Calculations on orthorhombic scandium indium nitride ScIn₂N₃ (Immm, orthorhombic) with mTASK yield a direction-averaged hole mass m_h (harmonic mean) of 0.435 m0. With MS-B86bl, we obtain for tetragonal calcium zinc telluride CaZn₃Te₄ (P4̄m2, tetragonal) a direction-averaged hole mass m_h (harmonic mean) of 0.681 m0. Calculations on Sc3In2AlN6 (P2/m) with LDA yield a direction-averaged hole mass m_h (harmonic mean) of 0.310 m0. Calculations on K2GeH6 (P-3m1) with PBEsol yield a direction-averaged hole mass m_h (harmonic mean) of 0.680 m0, a Voigt–Reuss–Hill shear modulus of 14.71 GPa, an isotropic Young's modulus in the Voigt–Reuss–Hill (VRH) scheme of 35.80 GPa, a C11 of 52.35 GPa and a C12 of 12.59 GPa. With PBEsol, we obtain for triclinic Ca1 O3 Se1 W1 (P1, triclinic) (remark: doubtful) a direction-averaged hole mass m_h (harmonic mean) of 0.909 m0. Calculations on tetragonal As2 Br1 I1 Zn4 (I4̄, tetragonal) with r2SCAN yield a direction-averaged hole mass m_h (harmonic mean) of 0.621 m0, a maximum zone-centre vibrational frequency of the computational cell of 296.5 cm-1 and an excess enthalpy over a mechanical mixture of I4̄2d Zn₂AsBr and I4̄2d Zn₂AsI of 4.898 meV atom⁻¹. Calculations on trigonal scandium indium aluminum nitride Sc₂InAl₃N₆ (P3m1, trigonal) with N12 yield a direction-averaged hole mass m_h (harmonic mean) of 0.657 m0. Calculations on monoclinic Ca1 Cl1 I1 (C2/m, monoclinic) with LDA yield a direction-averaged hole mass m_h (harmonic mean) of 0.900 m0, a Voigt–Reuss–Hill shear modulus of 7.51 GPa, an isotropic Young's modulus in the Voigt–Reuss–Hill (VRH) scheme of 19.88 GPa, a maximum zone-centre vibrational frequency of the computational cell of 274.5 cm-1 and a Poisson's ratio ν_H in the Hill approximation of 0.324. Calculations on rhombohedral calcium cadmium selenide CaCdSe₂ (R3̄m, rhombohedral) with PBEsol+D3(BJ) yield a direction-averaged hole mass m_h (harmonic mean) of 0.384 m0. With PBEsol, we obtain for tetragonal barium titanium nitride BaTiN₂ (I4̄2d, tetragonal) a direction-averaged hole mass m_h (harmonic mean) of 0.685 m0, a Voigt–Reuss–Hill shear modulus of 34.06 GPa, an isotropic Young's modulus in the Voigt–Reuss–Hill (VRH) scheme of 91.95 GPa, a C11 of 200.9 GPa and a C12 of 73.34 GPa. With r²SCAN+D3(BJ), we obtain for CdMg3S3Se (Pmm2) a direction-averaged hole mass m_h (harmonic mean) of 0.640 m0. Calculations on rhombohedral Hf2 S3 Se3 Ti1 (R3, rhombohedral) with rVV10 (remark: doubtful: the gap is so narrow that the bands may be inverted) yield a direction-averaged hole mass m_h (harmonic mean) of 0.242 m0. With r²SCAN+D3(BJ)-ATM, we obtain for cubic I1 Li6 O5 Sb1 (F4̄3m, cubic) (remark: doubtful) a direction-averaged hole mass m_h (harmonic mean) of 2.596 m0. With PBEsol, we obtain for monoclinic strontium zinc antimonide SrZnSb (C2/m, monoclinic) a direction-averaged hole mass m_h (harmonic mean) of 0.290 m0, a Voigt–Reuss–Hill shear modulus of 19.44 GPa, an isotropic Young's modulus in the Voigt–Reuss–Hill (VRH) scheme of 50.44 GPa, a Poisson's ratio ν_H in the Hill approximation of 0.297 and an isotropic aggregate V_P of 3.557 km s⁻¹. With HLE16, we obtain for tetragonal barium strontium hafnium oxide Ba₂SrHf₂O₇ (I4/mmm, tetragonal) (remark: doubtful) a direction-averaged hole mass m_h (harmonic mean) of 1.984 m0. Calculations on monoclinic Al1 As2 In3 P1 Sb1 (Cm, monoclinic) with LAK yield a direction-averaged hole mass m_h (harmonic mean) of 0.154 m0. Calculations on trigonal S3 Se3 Sn2 Zr1 (P3m1, trigonal) with optB88-vdW yield a direction-averaged hole mass m_h (harmonic mean) of 0.348 m0. Calculations on Mg2HgZnTeSe3 (Pmm2) with LDA yield a direction-averaged hole mass m_h (harmonic mean) of 0.239 m0, a Voigt–Reuss–Hill shear modulus of 16.98 GPa, an isotropic Young's modulus in the Voigt–Reuss–Hill (VRH) scheme of 46.02 GPa, a maximum zone-centre vibrational frequency of the computational cell of 295.3 cm-1, an excess enthalpy over a mechanical mixture of Pmm2 Mg₂HgZnTe₄ and Pmm2 Mg₂HgZnSe₄ of 13.52 meV atom⁻¹ and a Poisson's ratio ν_H in the Hill approximation of 0.355. With LDA, we obtain for tetragonal beryllium zinc cadmium selenide BeZn₂CdSe₄ (P4̄2m, tetragonal) a direction-averaged hole mass m_h (harmonic mean) of 0.244 m0. Calculations on tetragonal magnesium gold oxide MgAu₂O₄ (I4₁/a, tetragonal) with r²SCAN+D3(BJ) yield a direction-averaged hole mass m_h (harmonic mean) of 0.889 m0. With revTPSS, we obtain for orthorhombic magnesium zinc thorium nitride MgZnTh₂N₄ (Pmm2, orthorhombic) a direction-averaged hole mass m_h (harmonic mean) of 1.299 m0. With PBEsol, we obtain for Cu2MnZrTe4 (Fmm2) (remark: doubtful) a direction-averaged hole mass m_h (harmonic mean) of 0.982 m0. With r²SCAN+D3(BJ), we obtain for rhombohedral scandium yttrium aluminum nitride Sc₂YAl₂N₅ (R3m, rhombohedral) a direction-averaged hole mass m_h (harmonic mean) of 0.428 m0. With rVV10, we obtain for monoclinic F1 Li1 O3 Se1 (C2/m, monoclinic) (remark: doubtful) a direction-averaged hole mass m_h (harmonic mean) of 5.596 m0.